Simulation summary

Compound & Symmetry & Case & Theory & Remark & Result & expt. \\
\hline
Sc$_{2}$SiGeSe$_{6}$ & R3, No. 146 & - & r²SCAN+D3(BJ) & - & lattice parameter a 6.525 angstrom; unit-cell edge length c 19.92 angstrom; density 4.508 g/cm^3; ⟨d$_{NN}$⟩ 2.395 angstrom & - \\
MgCdZnO$_{3}$ & P$\bar{3}$m1, No. 164 & uniaxially strained by -2% along [0001] & r2SCAN & - & lattice parameter a 3.114 angstrom; unit-cell edge length c 15.09 angstrom; density 6.553 g/cm^3; ⟨d$_{NN}$⟩ 2.161 angstrom; min. Mg–1NN distance 2.123 angstrom; first-shell Mg bond distance (max.) 2.133 angstrom & - \\
chalcopyrite ZnSnP$_{2}$ & I$\bar{4}$2d, No. 122 & uniaxially strained by +1.6% along [001] & HSE06 & - & lattice parameter a 5.640 angstrom; unit-cell edge length c 11.53 angstrom; density 4.457 g/cm^3; ⟨d$_{NN}$⟩ 2.433 angstrom; min. Zn–1NN distance 2.404 angstrom; first-shell Zn bond distance (max.) 2.404 angstrom & unstrained ZnSnP2 (chalcopyrite, I-42d): a = 5.652, c = 11.305 Å (298 K), density = 4.527 g/cm³ (X-ray) \\
HfSiC2 & Pmc21 & -3.6% biaxial strain in the (001) plane & HSE06 & - & lattice parameter a 3.219 angstrom; unit-cell parameter b 5.940 angstrom; unit-cell edge length c 5.140 angstrom; density 7.792 g/cm^3; ⟨d$_{NN}$⟩ 1.924 angstrom; min. C–1NN distance 1.845 angstrom & - \\
Ba$_{2}$SrRuO$_{6}$ & I4/m, No. 87 & (001) in-plane biaxial strain of -1% & r2SCAN & not the ground state & lattice parameter a 5.917 angstrom; unit-cell edge length c 8.753 angstrom; density 6.061 g/cm^3; ⟨d$_{NN}$⟩ 2.128 angstrom; min. Ru–1NN distance 1.896 angstrom; first-shell Ru bond distance (max.) 1.959 angstrom & - \\
ScZr$_{2}$Al & I4/mmm, No. 139 & - & r2SCAN & - & lattice parameter a 4.320 angstrom; unit-cell edge length c 9.049 angstrom; density 5.003 g/cm^3; ⟨d$_{NN}$⟩ 3.055 angstrom & - \\
ZrTiSnS$_{6}$ & P3m1, No. 156 & uniaxially strained by -2% along [11$\bar{2}$0] & r²SCAN+D3(BJ) & - & lattice parameter a 3.582 angstrom; unit-cell edge length c 17.54 angstrom; density 3.885 g/cm^3; ⟨d$_{NN}$⟩ 2.505 angstrom; min. Zr–1NN distance 2.535 angstrom; first-shell Zr bond distance (max.) 2.550 angstrom & - \\
ScPd2AgGa2 & P-3m1 & - & r2SCAN & - & lattice parameter a 4.398 angstrom; unit-cell edge length c 5.857 angstrom; density 8.547 g/cm^3; ⟨d$_{NN}$⟩ 2.663 angstrom & - \\
PbZnS2 & Pmn21 & at 2 GPa & r²SCAN+rVV10 & - & lattice parameter a 3.914 angstrom; unit-cell parameter b 11.16 angstrom; unit-cell edge length c 4.312 angstrom; density 5.939 g/cm^3; ⟨d$_{NN}$⟩ 2.463 angstrom; min. S–1NN distance 2.255 angstrom & - \\
BaAlGaSe$_{4}$ & Ama2, No. 40 & uniaxially strained by +1.5% along [001] & r2SCAN & - & lattice parameter a 11.44 angstrom; unit-cell parameter b 11.39 angstrom; unit-cell edge length c 6.345 angstrom; density 4.416 g/cm^3; ⟨d$_{NN}$⟩ 2.546 angstrom; min. Ga–1NN distance 2.409 angstrom & - \\
HfTaGe & I4/mmm, No. 139 & - & r2SCAN & - & lattice parameter a 3.853 angstrom; unit-cell edge length c 14.73 angstrom; density 13.12 g/cm^3; ⟨d$_{NN}$⟩ 2.753 angstrom; mean interatomic distance between hafnium and its 5 nearest neighbouring atoms 2.786 angstrom & - \\
Y$_{3}$GaSe$_{2}$ & Immm, No. 71 & (001) in-plane biaxial strain of +1% & r2SCAN & - & lattice parameter a 4.055 angstrom; unit-cell parameter b 5.878 angstrom; unit-cell edge length c 12.57 angstrom; density 5.478 g/cm^3; ⟨d$_{NN}$⟩ 2.907 angstrom; min. Se–1NN distance 2.924 angstrom & - \\
CsY$_{2}$TlSe$_{4}$ & P$\bar{6}$m2, No. 187 & uniaxially strained by +1% along [0001] & r2SCAN & - & lattice parameter a 4.192 angstrom; unit-cell edge length c 16.28 angstrom; density 5.571 g/cm^3; ⟨d$_{NN}$⟩ 3.036 angstrom; min. Tl–1NN distance 3.353 angstrom; first-shell Tl bond distance (max.) 3.353 angstrom & - \\
CdZn$_{3}$O$_{4}$ & R$\bar{3}$m, No. 166 & - & PBEsol & - & lattice parameter a 3.081 angstrom; unit-cell edge length c 30.51 angstrom; density 7.400 g/cm^3; ⟨d$_{NN}$⟩ 2.163 angstrom & - \\
TaInS$_{2}$ & P$\bar{6}$m2, No. 187 & uniaxially strained by +1.2% along [0001] & r2SCAN & - & lattice parameter a 3.313 angstrom; unit-cell edge length c 8.905 angstrom; density 7.061 g/cm^3; ⟨d$_{NN}$⟩ 2.574 angstrom; min. In–1NN distance 2.894 angstrom; first-shell In bond distance (max.) 2.894 angstrom & - \\
Ba$_{2}$Zn$_{4}$Bi$_{3}$P & C222, No. 21 & (001) in-plane biaxial strain of +3% & r2SCAN & - & lattice parameter a 7.377 angstrom; unit-cell parameter b 10.82 angstrom; unit-cell edge length c 6.830 angstrom; density 7.273 g/cm^3; ⟨d$_{NN}$⟩ 2.873 angstrom; min. P–1NN distance 2.629 angstrom & - \\